DFT results

At the HISS level, a neutral N_i center in Ba6Sr2Pd [Fm-3m] (36 atoms/cell) shows a largest local magnetic moment (spin contribution) of 0.139 Bohr magnetons.
According to DFT-HSE06, a neutral Sr_Pt center (12-fold site) in SrPt3P [Pm] (30 atoms/cell) has a D(E) averaged from about 0.4 eV below to about 0.4 eV above EF of 0.351 states/eV per atom.